Simulation summary

Q: What does r2SCAN meta-GGA give for the neutral point defect Vac_Zn (5-fold site) in ThZn₄ in I4/mmm (under -1.5% of biaxial strain in the (001) plane, 25-atom cell, Th-rich)?
A: The formation energy is 1.1 eV.

Q: What does MACE-MPA-0 (machine-learned potential) give for MgZnSnSiO6 in R3?
A: The ΔH_f is -2.2 eV atom⁻¹.

Task: estimate the DFT (PBE) result for ordered Ge₀.₃₇₅Sn₀.₅Si₀.₁₂₅ in Cm.
Answer: mixing enthalpy with respect to Cm Ge₃Si₅ and Cm Ge₃Sn₅ 32.80 meV per atom

Q: What does r2SCAN+rVV10 give for As substituting for S in MoTaS2Se2 in P-6m2 (1 in 8) (remark: doubtful: it includes the strain energy of another functional's geometry)?
A: The ΔE_sub is 2.5 eV.

Q: What does MACE-MPA-0+D3(BJ) (machine-learned potential) give for BiSbSe₂Te in R3m?
A: The volume per atom is 29 A^3/atom.

Q: What does DFT (PBE) give for a GaAl₂As₃(1 0 0) slab in I4̄m2 (8.0 Å film)?
A: The VBM depth below vacuum is 5.2 eV.

Q: What does DFT (PBE) give for an ordered W₀.₅Mo₀.₅(0 1 0) slab in Cmmm (11.2 Å film)?
A: The work function φ is 4.6 eV.

Task: estimate the DFT (PBE) result for a neutral H interstitial in VPt3 in Pm-3m (32-atom cell, Pt-rich).
Answer: formation energy 0.7 eV

Q: What does r2SCAN meta-GGA give for an α-MgH₂(0 0 1) slab in P4₂/mnm (13.5 Å film)?
A: The calculated lowest direct band-gap energy E_dir is 4.624 eV.

Task: estimate the PET-OMat-S (machine-learned potential) result for ordered InSb₀.₅As₀.₂₅P₀.₂₅ in P4̄2m.
Answer: polycrystalline longitudinal sound velocity 3.710 km/s, transverse wave speed c_T in a polycrystalline solid 2.050 km/s and Debye temperature derived from elastic moduli 213.9 K

Task: estimate the DFT (PBEsol) result for K₂NaSb in P6₃mc.
Answer: direction-averaged hole mass m_h (harmonic mean) 0.980 mₑ

Q: What does rev-vdW-DF2 give for a two-dimensional structure of alpha-PbO in P4/nmm (4 layers)?
A: The VBM depth below vacuum is 4.4 eV.